r²SCAN+rVV10 run on slab model of the orthorhombic Pca21 HfO2 (011) surface (free-standing, 8 cation layers), polar axis c, with 3 HCl taken up on each face per 37 Å² cell (remark: not checked against measurements; it may have no barrier to the lower form; only metastable) finished: cation interlayer relaxation Δd_7,8 vs. bulk (counted from the P+ surface) = 0.6 %
HSE run on amorphous In-Ga oxide (In:Ga = 1:5), O vacancy with one H 2.1 Å away (charge 0; as H on metal; the missing O was bonded to 3 Ga; the metals nearest to the vacant site are Ga at 1.7 Å, Ga at 2.2 Å, Ga at 2.4 Å, Ga at 3.2 Å and Ga at 3.4 Å) (remark: not checked against measurements; a learned potential made the glass) finished: energy above the average of the two neighbouring charge states (positive values indicate a form that is never stable) = 0.56 eV